First-principles data

- OH-terminated amorphous SiO2 (4.1 OH nm⁻²), reaction O-H* + Ru(acac)2(CO)2 → O-Ru(acac)(CO)2* + Hacac (Ru(acac)2(CO)2 = bis(acetylacetonato)dicarbonylruthenium), at a gas pressure of 10 Pa, in a 1.45 nm² simulation cell: transition-state theory on HSE06-D3(BJ)//r2SCAN+rVV10 (remark: not checked against measurements; one patch of a glass that a learned potential made; the slab has a lower form) Arrhenius activation energy for desorption of the gaseous product at 250 °C 1.69 eV, log10 of the first-order rate constant for desorption of the gaseous product in s⁻¹ at 250 °C 2.6